Computed values

formula, space group, system, theory, result
SrLi₂Ni, Cmcm, on the lattice of SrLi2Pd, DFT (r2SCAN), Debye temperature ΘD from the average sound velocity 247.5 K
W₂MoSe₄Te₂, P3m1, "+1.5% biaxial strain in the (0001) plane, other dimensions held", rev-vdW-DF2, effective mass of electrons 0.46 m_0